{"compound": "D0c AlPt₃", "system": "Pb_Pt defect (site 1 of 2), 1/24 substitution", "method": "DFT-HSE06", "substitution energy E_sub [eV]": 1.0}
{"compound": "Al₂SiTe (110)", "space_group": "I4̄2d", "system": "10.5 Å thick film", "method": "HISS", "CBM depth below vacuum [eV]": 4.3}
{"compound": "Mg4Ce2PtNi", "space_group": "Pm", "method": "mBEEF", "remark": "doubtful: the average over energy may be far from the value at the Fermi level itself, and can even change the other way", "electronic density of states near the Fermi level (within about 0.4 eV) [states/eV per atom]": 1.082, "spin polarization near EF [%]": 49.27}
{"compound": "HgZn₂S₃ (mercury zinc sulfide)", "space_group": "P3m1", "method": "TM", "remark": "doubtful: it includes the strain energy of another functional's geometry", "E_form [eV per atom]": -0.5}
{"compound": "Au-Ag compound Au₄Ag", "space_group": "I4/m", "method": "DFT-HSE06", "E_form [eV per atom]": 0.0}
{"compound": "Cs₂KIrH₆ (cesium potassium iridium hydride)", "space_group": "Fm3̄m", "system": "K_Cs⁰ defect, 40-atom cell, chemical potentials of the pure elements", "method": "DFT-r2SCAN", "energy of formation [eV]": 0.0}
{"compound": "kesterite Cu₂GeTe₄Zn", "system": "Pb_Ge defect, 1/4 substitution", "method": "DFT (LDA)", "computed width of the largest electronic gap close to EF [eV]": 0.426, "computed HOMO-LUMO gap [eV]": 0.000}
{"compound": "VHf₂TaC₄ (vanadium hafnium tantalum carbide)", "space_group": "R3̄m", "system": "(112̄0) surface plane, 4.7 Å thick film", "method": "r²SCAN+SOC", "work function [eV]": 3.9}